Computed values

Calculations on Mg2SnO4 (space group Cmc21) with r2SCAN yield a formation energy per atom of -2.46 eV atom⁻¹.
With BLYP, we obtain for Sr2SnP2 (space group Immm) (remark: doubtful: it includes the strain energy of another functional's geometry) a formation energy per atom of -0.81 eV atom⁻¹.
With SevenNet-0 (machine-learned potential), we obtain for HfTi4W5 (space group P4/mmm) a formation energy per atom of -0.17 eV atom⁻¹.
With HSE06, we obtain for monoclinic Ca₃MgZn₂N₂P₂ (space group Pm, no. 6) (remark: doubtful: it includes the strain energy of another functional's geometry) a formation energy per atom of -0.80 eV atom⁻¹.
Calculations on trigonal strontium zirconium titanium oxide (Sr₃ZrTi₂O₉) (space group P3̄m1, no. 164) with r2SCAN (remark: doubtful: it includes the strain energy of another functional's geometry) yield a formation energy per atom of -3.52 eV atom⁻¹.
Calculations on In3Al3Sb2As4 (space group P3m1) with r2SCAN+D3(BJ) (remark: doubtful: it includes the strain energy of another functional's geometry) yield a formation energy per atom of -0.36 eV atom⁻¹.
Calculations on Cd4SnSTe4 (space group R-3m) with HSE06 (remark: doubtful: it includes the strain energy of another functional's geometry) yield a formation energy per atom of -0.38 eV atom⁻¹.
With r2SCAN, we obtain for tetragonal SrNi₂SiGe (space group I4mm, no. 107) a formation energy per atom of -0.54 eV atom⁻¹.
Calculations on orthorhombic intermetallic Ni₂AuSn (space group Amm2, no. 38) with SCAN (remark: doubtful: it includes the strain energy of another functional's geometry) yield a formation energy per atom of 0.01 eV atom⁻¹.
Calculations on tetragonal La₂Hf₂O₅Se₂ (space group I4/mmm, no. 139) with r2SCAN yield a formation energy per atom of -3.45 eV atom⁻¹.
With LDA, we obtain for monoclinic Hf₃PtS₄Te₄ (space group P2/m, no. 10) (remark: doubtful: it includes the strain energy of another functional's geometry) a formation energy per atom of -0.94 eV atom⁻¹.
With LDA, we obtain for tetragonal intermetallic WPt₄ (space group I4/m, no. 87) (remark: doubtful: it includes the strain energy of another functional's geometry) a formation energy per atom of -0.29 eV atom⁻¹.
With MACE-MPA-0 (machine-learned potential), we obtain for rhombohedral intermetallic Sc₄RhNi₂Ga (space group R3̄m, no. 166) a formation energy per atom of -0.65 eV atom⁻¹.
With r2SCAN, we obtain for cubic barium strontium niobium oxide (BaSrNb₂O₆) (space group Fm3̄m, no. 225) a formation energy per atom of -3.16 eV atom⁻¹.
Calculations on tetragonal Y₈AsP₃Sb₄ (space group I4/mmm, no. 139) with r2SCAN+SOC yield a formation energy per atom of -1.55 eV atom⁻¹.
Calculations on trigonal intermetallic NbWMn₄ (space group P3̄m1, no. 164) with r2SCAN (remark: doubtful: a missing or small moment may come from starting with too little spin, or none) yield a formation energy per atom of 0.17 eV atom⁻¹.
Calculations on monoclinic Mg₂AgGaTe₃Se (space group Cm, no. 8) (Cm atomic arrangement with 50% mixed pairs) with AM05 (remark: doubtful: it includes the strain energy of another functional's geometry) yield a formation energy per atom of -0.54 eV atom⁻¹.
With PBEsol, we obtain for orthorhombic intermetallic MnVRh₁₀ (space group Imm2, no. 44) (remark: not the ground state) a formation energy per atom of -0.14 eV atom⁻¹.
With RPA@r2SCAN, we obtain for monoclinic SbB₃N₄ (space group Cm, no. 8) a formation energy per atom of -0.46 eV atom⁻¹.
Calculations on BaZnSb2 (space group P4/nmm) with TM (remark: doubtful: it includes the strain energy of another functional's geometry) yield a formation energy per atom of -0.63 eV atom⁻¹.
Calculations on trigonal lanthanum zirconium cobalt germanide (LaZrCo₂Ge₂) (space group P3̄m1, no. 164) with vdW-DF2 yield a formation energy per atom of -0.55 eV atom⁻¹.
With PBEsol, we obtain for trigonal ordered Zr₀.₅Ti₀.₅C (space group P3̄m1, no. 164) a formation energy per atom of -0.87 eV atom⁻¹.
With SevenNet-0 (machine-learned potential), we obtain for tetragonal intermetallic CrCo₈ (space group I4/mmm, no. 139) a formation energy per atom of -0.02 eV atom⁻¹.
With LDA, we obtain for trigonal intermetallic RhAgCuAl₅ (space group P3m1, no. 156) (remark: doubtful: it includes the strain energy of another functional's geometry) a formation energy per atom of -0.31 eV atom⁻¹.
Calculations on tetragonal iron niobium oxide (FeNb₂O₆) (space group P4₂/mnm, no. 136) with PBEsol yield a formation energy per atom of -2.32 eV atom⁻¹.
With r2SCAN, we obtain for rhombohedral Mg₂AgO₆I (space group R3, no. 146) (R3 atomic arrangement with 62% mixed pairs) a formation energy per atom of -1.38 eV atom⁻¹.
Calculations on rhombohedral platinum phosphide (PtP) (space group R3̄m, no. 166) with r2SCAN-L (remark: doubtful: it includes the strain energy of another functional's geometry) yield a formation energy per atom of -0.19 eV atom⁻¹.
Calculations on InGa4AlSb6 (space group Pmm2) with r2SCAN yield a formation energy per atom of -0.23 eV atom⁻¹.
With WC, we obtain for tetragonal intermetallic Sc₅IrIn₄ (space group P4/mmm, no. 123) (remark: doubtful: it includes the strain energy of another functional's geometry) a formation energy per atom of -0.61 eV atom⁻¹.
Calculations on Fe3GaCd2 (space group P4/mmm) with HSE06 (remark: doubtful: it includes the strain energy of another functional's geometry) yield a formation energy per atom of 0.19 eV atom⁻¹.
Calculations on cubic intermetallic WRuCo₄ (space group F4̄3m, no. 216) with HSE06 (remark: doubtful: it includes the strain energy of another functional's geometry) yield a formation energy per atom of 0.10 eV atom⁻¹.
Calculations on Ti3S5Se (space group P3m1) with PET-OMat-S (machine-learned potential) (remark: doubtful: it includes the strain energy of another functional's geometry) yield a formation energy per atom of -1.11 eV atom⁻¹.